First-principles data

DFT (r2SCAN) gives a Cr$_{3}$SnN(100) slab (P-4m2, tetragonal) (CrSn termination above Cr$_{2}$N) a work function of 4.51 eV.
DFT (r2SCAN) gives the (10-11) surface of Sr3RuO6 (R-3) (ending in O over Sr) a work function of 4.20 eV.
DFT (r2SCAN) gives a NbCoRuZn(111) slab (F-43m, cubic) (Co termination above Nb) a work function of 4.16 eV.
DFT (r2SCAN) gives an orthorhombic MnAl$_{6}$(001) slab (2 Al termination above Al) a work function of 4.46 eV.
DFT (r2SCAN) gives a Mo$_{5}$As$_{4}$(110) slab (I4/m, tetragonal) (As termination above Mo) a work function of 4.19 eV.
DFT (r2SCAN) predicts that the (111) surface of MgCu4Sn (F-43m) (ending in Sn over Cu) has a work function of 4.70 eV.
DFT (r2SCAN) predicts that a C15 Laves phase TaV$_{2}$(311) slab (Ta termination above 3 V) has a work function of 4.01 eV.
DFT (r2SCAN) predicts that a Pd$_{5}$InSe(100) slab (P4/mmm, tetragonal) (Pd$_{3}$Se termination above Pd$_{2}$In) has a work function of 4.78 eV.
DFT (r2SCAN) predicts that the (110) surface of YbMn4Al8 (I4/mmm) (ending in half a plane of Mn over 2 Al) has a work function of 4.32 eV.
DFT (r2SCAN) predicts that the (10-11) surface of ZrBe5 (P6/mmm) (ending in Be over Be and Be) has a work function of 4.35 eV.
DFT (r2SCAN) predicts that a CaCuSb(0001) slab (P6$_{3}$/mmc, hexagonal) (half a layer of Ca termination above CuSb) has a work function of 1.39 eV.
DFT (r2SCAN) predicts that the (100) surface of Pd21Ge8 (I41/a) (ending in half a plane of Pd over Pd and Pd) has a work function of 4.66 eV.